Calculated properties

CdRb2Sn (Cmcm) by WC (remark: doubtful: it includes the strain energy of another functional's geometry) → enthalpy of formation -0.20 eV/atom
Ba3GeO9Si2 (R-3m) by rigid-ion Morse (force field) → incompressibility 138 GPa
ordered Sr0.5Ca0.5Au2Al (C2/m) by r²SCAN → enthalpy of formation -0.69 eV/atom
Au2Ga2Sn(0001) surface (P63/mmc), 19.1 Å film by HISS → calculated band-gap energy 0.00 eV